Computed values

## Mg5In3 (Fmmm)
r²SCAN results
width of hyperbolic range: 0.00 eV
mean interband ε2 from 800 to 2500 nm: 52

## Pd3Sn2P (#36)
r²SCAN results
width of hyperbolic range: 0.00 eV
mean interband ε2 from 800 to 2500 nm: 42

## Pt5AuSi (#123)
r²SCAN results
width of hyperbolic range: 0.00 eV
mean interband ε2 from 800 to 2500 nm: 32

## LaZrCu2 (#123)
r²SCAN results
width of hyperbolic range: 0.00 eV
mean interband ε2 from 800 to 2500 nm: 29

## Ca5Pt2Sn (#140)
r²SCAN results
width of hyperbolic range: 0.00 eV
mean interband ε2 from 800 to 2500 nm: 19

## YCu3Zn2 (#65)
r²SCAN results
width of hyperbolic range: 0.00 eV
mean interband ε2 from 800 to 2500 nm: 37

## Y6Sb2AsTe3 (#12)
r2SCAN+rVV10 results
width of hyperbolic range: 0.00 eV
mean interband ε2 from 800 to 2500 nm: 9.1

## Sr2Pt2Sn (#15)
r²SCAN results
width of hyperbolic range: 0.00 eV
mean interband ε2 from 800 to 2500 nm: 23

## Ba2AuZn6Ga (C2/m)
r²SCAN results
width of hyperbolic range: 0.00 eV
mean interband ε2 from 800 to 2500 nm: 41

## Ni2AsP (#14)
r²SCAN results
width of hyperbolic range: 0.00 eV
mean interband ε2 from 800 to 2500 nm: 48

## La5CoGa2 (#55)
r²SCAN results
width of hyperbolic range: 0.00 eV
mean interband ε2 from 800 to 2500 nm: 44

## HfPt2Zn3 (#191)
r²SCAN results
width of hyperbolic range: 0.00 eV
mean interband ε2 from 800 to 2500 nm: 23